Simulation summary

ωB97M-V//PBE0-D3(BJ) in PySCF predicts that the gas-phase reaction [BHMe2]2 → 2 BHMe2 (remark: not checked against measurements) has a ΔH_diss(298 K) of 95.1 kJ/mol.
CCSD(T)//PBE0-D3(BJ) predicts that the gas-phase reaction [GaH2(NEt2)]2 → 2 GaH2(NEt2) (remark: not checked against measurements) has a ΔH_diss(298 K) of 200.6 kJ/mol.